Within LAK, HfVO4 (space group No. 14) (remark: doubtful: it includes the strain energy of another functional's geometry) is found to have a formation enthalpy of -3.3 eV atom⁻¹.